Simulation summary

Crystal & Space group & Functional & Result \\
\hline
ZnIn2Se4 & P-42m & r²SCAN+rVV10 & band-gap shift per unit pressure 57.4 meV/GPa; calculated bandgap volume deformation potential α$_{V}$ -2.44 eV; calculated dE_g^dir/d ln V -2.44 eV; bulk modulus 42.5 GPa \\
monoclinic Ba$_{2}$CrNbS$_{6}$ & C2/m & r²SCAN & band-gap shift per unit pressure -25.0 meV/GPa; calculated bandgap volume deformation potential α$_{V}$ 1.44 eV; calculated dE_g^dir/d ln V 1.44 eV; d ln μ/d ln V of the magnetic moment μ 0.38; bulk modulus 57.8 GPa \\